Computed values

Calculations on the reaction HCOOH → O2CH* + H* (by O-H scission) on Cu (111), bare (0.88 nm² supercell) with optB88-vdW//r²SCAN+rVV10 (remark: not checked against measurements) yield an energy change of reaction from isolated reactants to adsorbed products of -0.78 eV.
Calculations on *Ir(CH2CHCHCH2) + *O → *Ir(CH2CHCCH2) + *OH on Ir(211) with optB88-vdW//rev-vdW-DF2 (remark: this method puts whole depositions too far uphill) yield a reaction energy for separately adsorbed reactants and products of 0.46 eV.
With r²SCAN+rVV10//rev-vdW-DF2, we obtain for the reaction SiH4* + Br* → SiH3* + HBr* on W(110) (remark: not checked against measurements) a reaction energy for separately adsorbed reactants and products of 2.38 eV.
Calculations on SiH2N(CH3)2(a) → N(CH3)2(a) + SiH2(a) on the molybdenum (110) surface with r²SCAN+rVV10//rev-vdW-DF2 (remark: not checked against measurements) yield a reaction energy for separately adsorbed reactants and products of -0.35 eV.
With RPBE//rev-vdW-DF2, we obtain for the surface reaction PH(ads) → H(ads) + P(ads) on Ni/Si-terminated NiSi(111) (remark: not checked against measurements) a reaction energy for separately adsorbed reactants and products of -0.84 eV.
Calculations on Cl atom transfer from adsorbed SiCl3I to the Si-terminated NbSi2(10-12) surface, leaving SiCl2I* with RPBE//rev-vdW-DF2 (remark: not checked against measurements) yield a reaction energy for separately adsorbed reactants and products of -0.92 eV.
Calculations on the reaction Cu(CH3C(CH2)CH3)* → Cu* + CH3C(CH2)CH3* on Al-terminated θ-CuAl2(001) with optB88-vdW//rev-vdW-DF2 (remark: this method puts whole depositions too far uphill; the surface itself rearranges) yield a reaction energy for separately adsorbed reactants and products of -0.06 eV.
With RPBE//rev-vdW-DF2, we obtain for the SiFI(a) → SiI(a) + F(a) step on the C49-TiSi2(021) slab terminated by Si (bulk cell with a < c < b) (remark: not checked against measurements) a reaction energy for separately adsorbed reactants and products of -0.17 eV.
Calculations on the reaction H* + H* → H2(g) (recombinative desorption) at the two atoms of one dimer (Ge-H and Ge-H) on otherwise bare Si(001)-2×1 with a single-atomic-layer Ge termination (2.36 nm² surface cell) with rev-vdW-DF2//r²SCAN+rVV10 (remark: not checked against measurements; other bonds change too; the surface rearranged as it relaxed) yield an energy of reaction to the separated products of 0.92 eV, a ΔE_rxn (adsorbed products, before desorption) of 0.85 eV and a product desorption energy of 0.07 eV.
With rev-vdW-DF2, we obtain for SiCl3OH* → SiCl2OH* + Cl* on the Si-terminated tetragonal MoSi2(112) surface (remark: not checked against measurements) a reaction energy for separately adsorbed reactants and products of -1.21 eV.
With optB88-vdW//r²SCAN+rVV10, we obtain for the reaction O-H* + HfCpCl3 → O-Hf(C5H5)Cl2* + HCl (HfCpCl3 = trichloro(cyclopentadienyl)hafnium) at a full inhibitor layer of (dimethylamino)trimethylsilane (bound by SiMe3(NMe2) + H* → SiC3H9* + C2H7N; 2.5 per nm²) on amorphous HfO2 with 6.7 OH per nm² (1.19 nm² cell) (remark: not checked against measurements; one patch of a glass that a learned potential made) an overall reaction energy, separated reactants to separated products of -0.07 eV.
With optB88-vdW//rev-vdW-DF2, we obtain for CCCC* dissociation into CCC* and C* on the Al/Ni-terminated NiAl(110) surface (remark: not checked against measurements) a reaction energy for separately adsorbed reactants and products of 0.03 eV.